Calculated properties

formula; case; functional; remark; reaction energy for uptake of the ligand [eV]
5-coordinate surface site on α-AlF3(01-12); reaction Al(tfac)2* + F* + Htfac(g) → Al(tfac)3* + HF(g) (tfac = trifluoroacetylacetonate) at a top Al atom (originally bonded to 5 F), lateral cell area of 1.92 nm²; r2SCAN+rVV10; "not checked against measurements; a state may be metastable; crowded by its periodic images"; 1.43
LaF3(0001) slab; reaction La* + F* + CF3COOH(g) → La(CF3COO)* + HF(g) at a top La atom (originally bonded to 9 F), lateral cell area of 1.33 nm²; RPBE//r2SCAN+rVV10; not checked against measurements; 0.48
adsorbate-free α-Al2O3(0001); reaction AlCl3* + N2H4(g) → AlCl3(N2H4)* at a top Al atom (originally bonded to 3 O), lateral cell area of 1.37 nm²; rev-vdW-DF2//r2SCAN+rVV10; "not checked against measurements; a state may be metastable"; 0.94
SrF2(111) slab; reaction Sr* + CO(g) → Sr(CO)* at a top Sr atom (originally bonded to 7 F), lateral cell area of 1.29 nm²; rev-vdW-DF2//r2SCAN+rVV10; not checked against measurements; -0.20
MnCl2(10-14) slab; reaction Mn* + NMe3(g) → Mn(NMe3)* at a top Mn atom (originally bonded to 5 Cl), lateral cell area of 1.58 nm²; rev-vdW-DF2//r2SCAN+rVV10; not checked against measurements; -1.04
bare Cu2O(111); reaction CuCl(py)* + pyridine(g) → CuCl(py)2* (py = pyridine) at a top Cu atom (originally bonded to 1 O), 1.24 nm² cell; RPBE//r2SCAN+rVV10; "not checked against measurements; another spin state is close in energy; crowded by its periodic images; its electronic state is in doubt"; 0.13
CuCl(110) slab; reaction Cu* + CH3CN(g) → Cu(CH3CN)* at a top Cu atom (originally bonded to 3 Cl), lateral cell area of 1.60 nm²; RPBE//r2SCAN+rVV10; "not checked against measurements; the whole slab distorted, so it may not be the real surface"; -0.31
five-coordinate site of FeF3(01-12); reaction Fe(acac)2* + F* + Sn(acac)2(g) → Fe(acac)3* + SnF(acac)(g) at a top Fe atom (originally bonded to 5 F), lateral cell area of 1.33 nm²; RPBE//r2SCAN+rVV10; "not checked against measurements; a state may be metastable; crowded by its periodic images"; 2.29
five-coordinate site of GaF3(01-12); reaction Ga(C2H5)2* + F* + C2H6(g) → Ga(C2H5)3* + HF(g) at a top Ga atom (originally bonded to 5 F), lateral cell area of 2.01 nm²; RPBE//r2SCAN+rVV10; "not checked against measurements; a state may be metastable"; 1.47
bare rutile SnO2(110); reaction Sn* + Hdmae(g) → Sn(dmae)* + H* (on O) (dmae = 2-dimethylaminoethoxide) at a top Sn atom (originally bonded to 5 O), 1.29 nm² cell; HSE06-D3(BJ)//r2SCAN+rVV10; "not checked against measurements; a state may be metastable; sensitive to the slab's thickness"; -3.28
CaO(100) at zero adsorbate coverage; reaction Ca(OCH3)* + CH3OH(g) → Ca(OCH3)2* + H* (on O) at a top Ca atom (originally bonded to 5 O), lateral cell area of 1.37 nm²; HSE06-D3(BJ)//r2SCAN+rVV10; not checked against measurements; -1.23
CaF2(111) slab; reaction Ca(Me2amd)* + F* + H(Me2amd)(g) → Ca(Me2amd)2* + HF(g) (Me2amd = N,N'-dimethylacetamidinate) at a top Ca atom (originally bonded to 7 F), lateral cell area of 1.52 nm²; HSE06-D3(BJ)//r2SCAN+rVV10; "not checked against measurements; a state may be metastable"; 1.04
five-coordinate site of ScF3(100); reaction Sc(dmae)* + F* + Hdmae(g) → Sc(dmae)2* + HF(g) (dmae = 2-dimethylaminoethoxide) at a top Sc atom (originally bonded to 5 F), lateral cell area of 1.62 nm²; r2SCAN+rVV10; "not checked against measurements; a state may be metastable; includes a rearrangement of the surface"; -0.41
pristine bixbyite Y2O3(111) surface; reaction Y(CH3COO)2* + CH3COOH(g) → Y(CH3COO)3* + H* (on O) at a top Y atom (originally bonded to 5 O), lateral cell area of 1.94 nm²; rev-vdW-DF2//r2SCAN+rVV10; "not checked against measurements; a state may be metastable"; -2.45
LaCl3(10-10) slab; reaction La(SCH3)2* + Cl* + CH3SH(g) → La(SCH3)3* + HCl(g) at a top La atom (originally bonded to 8 Cl), lateral cell area of 1.96 nm²; HSE06-D3(BJ)//r2SCAN+rVV10; not checked against measurements; 0.31
fluorinated (-111) surface of monoclinic ZrO2 with 18.0 F atoms per nm²; "reaction Zr* + F* + H2(g) → ZrH* + HF(g) at a top Zr atom (originally bonded to 6 F; already out on the surface, 6.4 Å from its lattice site), 1.33 nm² cell of a rebuilt version of the surface"; RPBE//r2SCAN+rVV10; "not checked against measurements; includes a rearrangement of the surface; the surface has many rebuilt forms, and lower ones may exist; the surface is metastable, as it has a lower form"; 3.50
CuCl2(001) slab; reaction Cu(NH2)* + Cl* + NH3(g) → Cu(NH2)2* + HCl(g) at a top Cu atom (originally bonded to 4 Cl), lateral cell area of 1.67 nm²; r2SCAN+rVV10; "not checked against measurements; a lower magnetic state may exist; another spin state is close in energy; its electronic state is in doubt"; 0.80
chlorinated monoclinic HfO2(-111), with 9.2 Cl per nm²; reaction Hf(acnac)2* + Cl* + Hacnac(g) → Hf(acnac)3* + HCl(g) (acnac = 4-iminopent-2-en-2-olate) at a top Hf atom (originally bonded to 4 O and 3 Cl), 1.31 nm² cell; ωB97M-V//r2SCAN+rVV10; "not checked against measurements; includes the strain of a crowded layer; may include a rearrangement of the surface"; 0.23
β-ZrF4(-111); reaction Zr(HCOO)3* + F* + HCOOH(g) → Zr(HCOO)4* + HF(g) at a top Zr atom (originally bonded to 6 F), 1.80 nm² cell; ωB97M-V//r2SCAN+rVV10; "not checked against measurements; a state may be metastable"; 0.18
HfF4(100) slab; reaction Hf* + en(g) → Hf(en)* (en = ethylenediamine) at a top Hf atom (originally bonded to 6 F), lateral cell area of 1.52 nm²; ωB97M-V//r2SCAN+rVV10; not checked against measurements; -2.98
a-SiO2 with 1.4 free OH/nm²; reaction Si* + HCOOH(g) → Si(HCOO)* + H* (on O) at a top Si atom (originally bonded to 4 O), lateral cell area of 1.45 nm²; RPBE//r2SCAN+rVV10; "not checked against measurements; a state may be metastable; one patch of a glass that a learned potential made; the site is in a strained three-membered ring; the surface is metastable, as it has a lower form"; -0.82
HfF4(100) with an extra HfF4 formula unit; reaction HfBr3* + F* + HBr(g) → HfBr4* + HF(g) at the added Hf atom (originally bonded to 6 F), lateral cell area of 1.52 nm²; RPBE//r2SCAN+rVV10; "not checked against measurements; a state may be metastable"; 0.05
pristine bixbyite In2O3(111) surface; reaction In(SCH3)* + CH3SH(g) → In(SCH3)2* + H* (on O) at a top In atom (originally bonded to 5 O), lateral cell area of 1.78 nm²; RPBE//r2SCAN+rVV10; "not checked against measurements; a state may be metastable"; 0.09
CdF2(111) slab; reaction Cd(acac)* + F* + Sn(acac)2(g) → Cd(acac)2* + SnF(acac)(g) at a top Cd atom (originally bonded to 7 F), lateral cell area of 1.50 nm²; RPBE//r2SCAN+rVV10; not checked against measurements; 0.45